DFT results

When As2 Be5 Se2 in No. 115 is calculated with DFT (r2SCAN), the energy of formation is -0.5 eV/atom. When Mg1 Nb1 Rh2 in No. 225 is calculated with DFT (r2SCAN), the energy of formation is -0.5 eV/atom. We ran DFT-PBEsol on Cr3N in P6322 and found that its energy of formation is -0.4 eV/atom. We ran DFT-PBE on Bi1 Cs3 in No. 63 and found that its energy of formation is -0.2 eV/atom.